First-principles data

[sX-LDA] AlGa3BAs5 [Cm, monoclinic], (010) slab, 5.8-Å-thick slab: calculated smallest direct gap = 0.808 eV
[HSEsol] MgK2H4 [I4/mmm, tetragonal], (001) slab, 6.7-Å-thick slab: calculated smallest direct gap = 3.581 eV
[r2SCAN+rVV10] CdGeTeO6 [P312], (11-20) surface, 10.1 Å film: calculated smallest direct gap = 1.318 eV
[BEEF-vdW] KTcO3 [P21/m]: calculated smallest direct gap = 0.923 eV
[HSE06@PBE] sodium chloride: calculated smallest direct gap = 6.513 eV [measured: band gap = 9.1 eV]
[HSE12s] ordered In0.5Al1.5NAs [P3m1, trigonal], (11-20) slab, 9.1-Å-thick slab: calculated smallest direct gap = 0.834 eV
[HSEsol] ordered Hg0.4Zn0.6Te [Cm, monoclinic]: calculated smallest direct gap = 1.001 eV
[HSE06] Ag2SiSe3 [Cmc2_1, orthorhombic]: calculated smallest direct gap = 1.821 eV
[PBEsol] ordered In0.5Al0.5As0.25Sb0.75 [P3m1, trigonal], (11-20) slab, 6.6-Å-thick slab: calculated smallest direct gap = 0.570 eV
[HSE06] BaSn5Te6 [C2/m], (010) surface, 20.4 Å film: calculated smallest direct gap = 0.783 eV
[HSE06] Zn2SnMgO4 [Cm, monoclinic], (010) slab, 6.7-Å-thick slab: calculated smallest direct gap = 3.241 eV
[HISS+SOC] TaIrO4 [C2/m]: calculated smallest direct gap = 3.928 eV
[MS0] niobium oxide arsenate [P4/n, tetragonal]: calculated smallest direct gap = 4.048 eV
[HSE06] CdAuCs2O [P2_1/m, monoclinic], (010) slab, 9.7-Å-thick slab: calculated smallest direct gap = 0.838 eV
[PBEsol] Cd3Zn2SSe4 [R3m], (11-20) surface, 4.1 Å film: calculated smallest direct gap = 2.075 eV
[vdW-DF-cx] TaZn2N3 [Cmc2_1, orthorhombic], (100) slab, 14.6-Å-thick slab: calculated smallest direct gap = 2.510 eV
[HSEsol] MoCa2O5 [C2, monoclinic]: calculated smallest direct gap = 4.545 eV
[LDA] indium oxide [R-3, rhombohedral], (11-20) slab, 5.5-Å-thick slab: calculated smallest direct gap = 1.216 eV [measured: bulk In2O3 (Ia-3): band gap = 2.89 eV]
[HSE06] ordered Ga0.2Al0.8As0.6Sb0.4 [I-4m2, tetragonal], (100) slab, 4.2-Å-thick slab: calculated smallest direct gap = 1.982 eV
[HSE06+D3] LaH2I [P-3m1, trigonal], two-dimensional structure, 2-layer slab: calculated smallest direct gap = 3.450 eV, directionally averaged hole effective mass (harmonic mean) = 0.919 m₀
[HISS] Sn3CdTe4 [P4/mmm, tetragonal], (110) slab, 6.2-Å-thick slab (remark: doubtful): calculated smallest direct gap = 0.836 eV [measured: Sn3CdTe4 (rock salt, Fm-3m): optical gap = 0.8 eV (film, direct, optical transmittance)]
[HSE06] Y2CaAs2 [P4/mbm, tetragonal], (100) slab, 7.8-Å-thick slab: calculated smallest direct gap = 0.353 eV
[HSE12s] magnesium boron nitride [P4/mmm, tetragonal], (110) slab, 4.4-Å-thick slab: calculated smallest direct gap = 2.375 eV
[HISS+SOC] BaNiF6 [R-3m]: calculated smallest direct gap = 5.051 eV
[HSE06] MgCd2Se3 [Imm2], (010) surface, 12.8 Å film: calculated smallest direct gap = 2.522 eV
[HSE06] CaHOF [Pmn2_1, orthorhombic], (100) slab, 7.0-Å-thick slab: calculated smallest direct gap = 5.898 eV
[r²SCAN] Ti2ZrSiO8 [Cmmm, orthorhombic]: calculated smallest direct gap = 2.242 eV
[optB86b-vdW] CaZnAsCl [R-3m], sheet, 2 layers: calculated smallest direct gap = 0.850 eV
[HSE06] Cs2GeSeTe [P2_1/m, monoclinic], (010) slab, 8.8-Å-thick slab: calculated smallest direct gap = 1.550 eV
[vdW-DF2] NaF3 [R-3m], (11-20) surface, 3.7 Å film: calculated smallest direct gap = 1.893 eV
[HSE06] silver thioarsenate [I-42m, tetragonal], (100) slab, 5.6-Å-thick slab: calculated smallest direct gap = 2.819 eV
[HSE06] ordered Cd0.6Zn0.4S0.4Se0.6 [R3m, rhombohedral]: calculated smallest direct gap = 1.594 eV